C in place of Si at the interface of NiSi2(110) on Si(110) (1.59×10¹⁴ per cm²) was studied in HSE06 (remark: another sort of site lies lower; an idealized interface; the same calculation in r2SCAN failed its lab check), where its electron barrier equals 0.51 eV and its hole barrier equals 0.64 eV.
Within r2SCAN+rVV10 with HSE06 band edges, VN(100) on top of hexagonal BN(0001) (remark: this method failed a lab check: a barrier's change between two metals on one substrate) is found to have an electron barrier of 2.20 eV and a hole barrier of 3.32 eV.
the Pt(111)–GeO2(0001) (quartz structure) interface was studied in r2SCAN+rVV10 with HSE06 band edges, where its electron barrier equals 1.22 eV.
Within r2SCAN+rVV10 with HSE06 band edges, TiSi2(001) (Cmcm) on top of HgCdO2(11-1) (remark: this method failed a lab check: a barrier's change between two metals on one substrate) is found to have an electron barrier of 0.41 eV and a hole barrier of 1.44 eV.
NiSi(011) on top of GaTe(20-1) was studied in r2SCAN+rVV10 with HSE06 band edges (remark: this method failed a lab check: a barrier's change between two metals on one substrate), where its electron barrier equals 0.70 eV and its hole barrier equals 0.95 eV.
Within r2SCAN+rVV10 with HSE06 band edges, TaS3(10-1) on top of MgF2(110) (remark: this method failed a lab check: a barrier's change between two metals on one substrate) is found to have an electron barrier of 3.07 eV and a hole barrier of 6.56 eV.
Within r2SCAN+rVV10 with HSE06 band edges, Fm-3m LaTe(100) on P-4m2 AlInAs2(100) [zincblende (110)] (remark: this method failed a lab check: a barrier's change between two metals on one substrate) is found to have an electron barrier of 0.74 eV and a hole barrier of 0.65 eV.
the interface between Cr3Si and Si(001), with interfacial Ag was studied in r2SCAN with HSE06 band edges (remark: this method failed its lab check), where its electron barrier equals 0.59 eV and its hole barrier equals 0.53 eV.
monolayer MoSi2N4 on Cr(100) was studied in r2SCAN+rVV10 with HSE06 band edges (remark: this method failed a lab check: a barrier's change between two contacts, against spectra), where its electron barrier equals -0.01 eV and its hole barrier equals 2.387 eV.
Within r2SCAN+rVV10 with HSE06 band edges, the Na(110)–Al2O3(0001) (corundum structure) interface is found to have an electron barrier of 2.61 eV.
the interface between HfC and α-Ga2O3(0001) was studied in r2SCAN with HSE06 band edges (remark: this method failed its lab check), where its electron barrier equals -0.16 eV and its hole barrier equals 4.79 eV.
Within r2SCAN with HSE06 band edges, the interface between Cd and 4H-SiC(000-1) (remark: this method failed its lab check) is found to have an electron barrier of 2.69 eV and a hole barrier of 0.44 eV.